Calculated properties

Crystal & System & Method & Remark & Result \\
\hline
HoRh (110) contact on TlI (010) & - & r2SCAN+rVV10 with HSE06 band edges & this method failed a lab check: a barrier's change between two metals on one substrate; 4f levels left out & Schottky barrier to the valence band 1.80 eV \\
4H-SiC (000$\bar{1}$)/Au$_2$Pb interface & - & r2SCAN & - & interface energy E$_{int}$ 1.17 J/m^2 \\
NiGe (011) deposited on Bi$_2$O$_2$Se (112) & - & r2SCAN+rVV10 & this method failed a lab check: work of separation & work of separation (WoS) 1.33 J/m^2 \\
Cr (110) in contact with Y$_2$SiO$_5$ (001) (X2 oxyorthosilicate type) & - & r2SCAN+rVV10 & this method failed a lab check: a work of adhesion's change between two substrates & interfacial cleavage energy 1.39 J/m^2; effective work of adhesion min(W$_{sep}$, 2γ_metal) 1.39 J/m^2; angle of contact 124 degrees \\
substitutional Al on the Ge/Si site at the PtSi(110)/Si$_{0.5}$Ge$_{0.5}$(111) interface & 1.25 x 10^14 cm^-2 & r2SCAN & an idealized interface; this method failed its lab check & interface segregation energy with respect to a bulk-like site in Si$_{0.5}$Ge$_{0.5}$ -1.59 eV; interface segregation energy with respect to a bulk-like site in PtSi 0.09 eV; partition energy E$_{part}$ (in PtSi − in Si$_{0.5}$Ge$_{0.5}$) -1.68 eV \\
Si$_{0.3125}$Ge$_{0.65625}$Sn$_{0.03125}$/Ge heterojunction, strained to Ge (001) & - & HSE06+SOC & - & CBO (second layer relative to the first layer) 0.101 eV; VBO (first layer relative to the second layer) -0.172 eV; calculated energy gap of the first layer 0.786 eV; calculated energy gap of the second layer 0.716 eV \\
Sm (0001) deposited on SrSb$_2$O$_6$ (11$\bar{2}$0) & - & r2SCAN+rVV10 & - & shortest interfacial contact distance 2.15 Å; interface dipole Δ -1.07 eV \\
La_Co at the 7-fold CoSi$_2$(001)/Si(001) interface & 1.69 x 10^14 cm^-2 & r2SCAN & another sort of site lies lower; an idealized interface; this method failed its lab check & n-SBH shift relative to the undoped interface -0.42 eV \\
GaAs (110) deposited on TiS$_3$ (001) & - & r2SCAN+rVV10 & - & work of separation (WoS) 0.25 J/m^2; shortest interfacial contact distance 3.41 Å; interface dipole Δ -0.06 eV \\
Ge (001)/CuZn interface & - & r2SCAN & - & interface energy E$_{int}$ 1.00 J/m^2 \\
Ti$_5$Te$_4$ (100) deposited on Ba$_2$TiO$_4$ (10$\bar{1}$) & - & r2SCAN+rVV10 & - & shortest interfacial contact distance 1.95 Å; interface dipole Δ 1.41 eV \\
P3221 SiO2(10-10) on P63/mmc Ru(0001) & - & r2SCAN+rVV10 & this method missed its lab check & total (electronic + ionic) out-of-plane dielectric constant of the film 4.60 \\
AlSb (110)/CuAlTe$_2$ (110) heterojunction & - & r2SCAN+rVV10 with HSE06 band edges & this method missed its lab check & CBO (film relative to the substrate) -0.18 eV \\
ZnO (10$\bar{1}$0)/HfGa$_3$ interface & - & r2SCAN with HSE06 band edges & this method failed its lab check & Schottky barrier to the conduction band -0.40 eV; Schottky barrier to the valence band 2.90 eV \\
α-FeSi2 on Si(110) & - & r2SCAN & - & interface energy E$_{int}$ 1.30 J/m^2 \\
Sn (100) in contact with PbF$_2$ (111) (fluorite type) & - & r2SCAN+rVV10 & this method failed a lab check: a work of adhesion's change between two substrates & interfacial cleavage energy 0.41 J/m^2; effective work of adhesion min(W$_{sep}$, 2γ_metal) 0.41 J/m^2; angle of contact 108 degrees \\
Cu$_2$HgSiS$_4$ (010)/As$_2$Te$_3$ (001) heterojunction & - & r2SCAN+rVV10 with HSE06 band edges & - & VBO (film relative to the substrate) -0.92 eV; CBO (film relative to the substrate) 0.05 eV \\
Pt$_6$Si$_5$ (001) deposited on LiCl (100) & - & r2SCAN+rVV10 & - & shortest interfacial contact distance 2.45 Å; interface dipole Δ 1.37 eV \\
NbRu (111) contact on TmOI (001) & - & r2SCAN+rVV10 with HSE06 band edges & this method failed a lab check: a barrier's change between two metals on one substrate; 4f levels left out & Schottky barrier to the conduction band 0.90 eV; Schottky barrier to the valence band 3.12 eV \\
As substituting for Si at the TiSi(001)/Si(111) interface & 1.95 x 10^14 cm^-2 & r2SCAN & an idealized interface; this method failed its lab check & Schottky barrier height for electrons, φ$_{Bn}$ 0.14 eV; Schottky barrier height to p-type material, φ$_{Bp}$ 0.63 eV \\
V (110) deposited on Mg$_2$SiO$_4$ (100) & - & r2SCAN+rVV10 & this method failed a lab check: work of separation & work of separation (WoS) 1.34 J/m^2 \\
MgAu (100) contact on RuIn$_3$ (100) & - & r2SCAN+rVV10 with HSE06 band edges & this method failed a lab check: a barrier's change between two metals on one substrate & Schottky barrier to the conduction band 0.21 eV; Schottky barrier to the valence band 0.35 eV \\
AlAs$_{0.125}$P$_{0.375}$Sb$_{0.5}$/Zn$_{0.875}$Cd$_{0.125}$S$_{0.5}$Te$_{0.5}$ heterojunction, strained to InP (110) & - & HSE06+SOC & this method failed a lab check: barrier for electrons & CBO (second layer relative to the first layer) -0.180 eV \\
Nb$_3$Se$_4$ (10$\bar{1}$0) deposited on Sr$_2$PdO$_3$ (001) & - & r2SCAN+rVV10 & this method failed a lab check: work of separation & work of separation (WoS) 1.49 J/m^2 \\
Sn (100) in contact with ZrO2-terminated BaZrO$_3$ (001) (cubic perovskite type) & - & r2SCAN+rVV10 with HSE06 band edges & - & Schottky barrier to the conduction band 1.59 eV \\
GaN (10$\bar{1}$0)/Cr$_3$Si interface & - & r2SCAN with HSE06 band edges & this method failed its lab check & Schottky barrier to the conduction band 0.57 eV; Schottky barrier to the valence band 2.59 eV \\
InGaSb$_2$ (001) [zincblende (100)]/GaO$_2$H (100) heterojunction & - & r2SCAN+rVV10 with HSE06 band edges & - & VBO (film relative to the substrate) 4.33 eV; CBO (film relative to the substrate) -1.08 eV \\
PbHfO3/BaZrO3 on PbZrO3(001) & - & a dielectric-dependent hybrid+SOC & - & VBO (first layer relative to the second layer) 1.047 eV; calculated energy gap of the first layer 3.298 eV; calculated energy gap of the second layer 5.262 eV \\
R-3c LaAlO3(01-12) on Pnma SrCO3(101) & - & r2SCAN+rVV10 with HSE06 band edges & - & VBO (film relative to the substrate) 1.46 eV; CBO (film relative to the substrate) 0.30 eV \\
Sc3CoC4 on GaN(10-10) & - & r2SCAN & - & interface energy E$_{int}$ 0.73 J/m^2 \\
β-Al1.5In0.5O3/β-Ga2O3 on β-AlGaO3(010) & - & a dielectric-dependent hybrid+SOC & this method failed a lab check: barrier for holes & VBO (first layer relative to the second layer) -0.229 eV \\
Sc$_{0.7}$La$_{0.3}$O$_{1.5}$ deposited on 4H-SiC & - & r2SCAN with hybrid band edges & a learned potential made the glass; this method failed a lab check: barrier for electrons & conduction band offset (CBO, barrier for electrons) 0.497 eV \\